With ωB97X-D3(BJ), we obtain for the SiH₂N(CH₃)₂ + HCl abstraction channel of the gas-phase Cl + SiH₃N(CH₃)₂ reaction a Cl-H distance (new bond, second product) of 1.28 Å, a MBO of the newly formed Cl–H bond in product 2 of 0.99 and a partial atomic charge of chlorine in the second product (Hirshfeld method) of -0.13 e. With ωB97X-D3(BJ), we obtain for the gas-phase oxidative addition IrCl(CO)3 + HCl → IrHCl2(CO)3 (remark: the path may end in a higher isomer of the product) a Cl···H distance for the cleaved bond in the product of 4.02 Å, a product Mayer bond order for the broken chlorine–hydrogen bond of 0.12, a length of the newly formed Ir–Cl bond in the product of 2.43 Å, a Mayer's bond order for the new iridium-chlorine bond in the reaction product of 0.61, a length of the newly formed Ir–H bond in the product of 1.59 Å and a Mayer's bond order for the new iridium-hydrogen bond in the reaction product of 0.79. With ωB97X-D3(BJ), we obtain for the gas-phase oxidative addition Ru(cymene) + HCl → RuH(cymene)Cl (cymene: p-cymene) a Cl–H interatomic distance for the bond undergoing reaction in the second reactant of 1.28 Å, a second-reactant Mayer bond order for the Cl–H bond that undergoes reaction of 0.99 and a Cl Hirshfeld charge (reactant 2) of -0.13 e. With ωB97X-D3(BJ), we obtain for the transition state of the gas-phase oxidative addition Pt(CH3)2(cod) + HCl → PtH(CH3)2(cod)Cl (singlet path; cod: 1,5-cyclooctadiene) a breaking chlorine–hydrogen bond distance of 1.62 Å, a Cl-H Mayer bond order (breaking bond) of 0.45, a length of the developing platinum–chlorine bond of 2.69 Å, a Mayer bond order (MBO) of the Pt–Cl bond being formed of 0.34, a length of the developing platinum–hydrogen bond of 1.64 Å and a Mayer bond order (MBO) of the Pt–H bond being formed of 0.50. With ωB97X-D3(BJ), we obtain for the transition state of the gas-phase oxidative addition Ru(C2H5)Cp(CO) + HCl → RuH(C2H5)CpCl(CO) (singlet path) a breaking chlorine–hydrogen bond distance of 1.30 Å, a Cl-H Mayer bond order (breaking bond) of 0.89, a length of the developing ruthenium–chlorine bond of 2.56 Å, a Mayer bond order (MBO) of the Ru–Cl bond being formed of 0.40, a length of the developing ruthenium–hydrogen bond of 2.37 Å and a Mayer bond order (MBO) of the Ru–H bond being formed of 0.06. Calculations on the pre-reactive complex for the oxidative addition reaction Ru(C₆H₆) + HCl → RuH(C₆H₆)Cl in the gas phase (triplet) with ωB97X-D3(BJ) yield a d(Cl–H) for the bond broken by the reaction of 1.29 Å, a Mayer bond order of the reaction's scissile Cl–H bond of 0.94, a distance between the Ru and Cl atoms that become bonded in the reaction of 2.48 Å, a MBO(Ru–Cl) for the bond formed during the reaction of 0.36, a distance between the Ru and H atoms that become bonded in the reaction of 3.11 Å and a MBO(Ru–H) for the bond formed during the reaction of 0.00.